Computed values

## α-cristobalite SiO₂(101) with a single-silanol density of 4.9 nm⁻², band of the rock of CH2 bonded to two C (mixed with the rock of CH3 bonded to C; one mode per cell) at the reacting site before the step O-Ru(EtCp)* + N2H4 → O-Ru(NHNH2)* + EtCpH (earlier: Ru(EtCp)(dmpd) binds at O-H and loses dmpd as Hdmpd; dmpd = 2,4-dimethylpentadienyl), in-plane cell area of 1.6 nm²
DFT (PBEsol) results
remark: not checked against measurements; another conformer than in r2SCAN+rVV10
per-cell infrared absorption intensity for light polarized normal to the surface: 2.7 km/mol

## Si(100)-(2×1):H,NH₂ (one of each per dimer, NH₂ at the same end of every dimer in a row), band of the bend of NH bonded to two Si (the lower in wavenumber of 2 such; one mode per cell) at the reacting site after the step N-H* + SiMe3(NMe2) → N-SiMe3* + HNMe2, in-plane cell area of 1.2 nm²
r²SCAN+rVV10 results
remark: not checked against measurements; the product may have lower forms
per-cell infrared absorption intensity for light polarized normal to the surface: 4.7 km/mol

## β-Si₃N₄(0001) surface terminated with 6.0 NH₂ and 6.0 NH per nm², band of the scissor of NH2 bonded to Si (6 modes per cell) at the reacting site after the step N-H* + MoF6 → N-MoF5* + HF, in-plane cell area of 1.5 nm²
DFT (PBEsol) results
remark: not checked against measurements; other bonds also changed, which the equation doesn't show; the product may have lower forms; rough, from few k-points
in-plane IR intensity per cell (x + y): 54 km/mol